the ordered Ga<sub>0.5</sub>Al<sub>0.5</sub>P<sub>0.5</sub>Sb<sub>0.5</sub> (11-20) surface in No. 156 (6.1-Å-thick slab) was studied in PET-OMat-S (machine-learned potential), where its surface energy equals 0.4 J/m². the IrCo<sub>2</sub>Ni (110) surface in No. 47 (4.2-Å-thick slab) was studied in GGA-PBE (remark: not the ground state), where its surface energy equals 2.0 J/m². the In<sub>3</sub>P<sub>2</sub>Sb (010) surface in No. 44 (12.9-Å-thick slab) was studied in GGA-PBE (remark: doubtful: it includes the strain energy of another functional's geometry), where its surface energy equals 0.6 J/m². The (110) surface of CoAl3 in P4/mmm (7.8 Å film) was studied in GGA-PBE, where its surface energy equals 1.6 J/m². Within PET-OMat-S (machine-learned potential), the MoRu<sub>2</sub>Al (110) surface in No. 225 (6.4-Å-thick slab) is found to have a surface energy of 2.2 J/m². Within SevenNet-0 (machine-learned potential), the VNbCN (11-20) surface in No. 156 (7.2-Å-thick slab) is found to have a surface energy of 2.0 J/m². the NiCu<sub>2</sub> (110) surface in No. 12 (4.9-Å-thick slab) was studied in EAM (force field), where its surface energy equals 2.6 J/m². the LaAuO<sub>2</sub> (11-20) surface in No. 166 (7.8-Å-thick slab) was studied in PW91 (remark: doubtful: it includes the strain energy of another functional's geometry), where its surface energy equals 0.6 J/m². Within GGA-PBE, the ordered Al<sub>0.25</sub>Ga<sub>0.75</sub>N (010) surface in No. 8 (6.4-Å-thick slab) is found to have a surface energy of 1.7 J/m². the W<sub>2</sub>MoSi<sub>6</sub> (001) surface in No. 21 (13.2-Å-thick slab) was studied in PET-OMat-S (machine-learned potential), where its surface energy equals 1.6 J/m². the Hf<sub>2</sub>Ta<sub>3</sub>C<sub>5</sub> (110) surface in No. 139 (4.5-Å-thick slab) was studied in MACE-MPA-0 (machine-learned potential), where its surface energy equals 2.0 J/m². the Sc<sub>2</sub>YN<sub>3</sub> (10-10) surface in No. 164 (11.3-Å-thick slab) was studied in PET-OMAD-S (machine-learned potential), where its surface energy equals 3.0 J/m².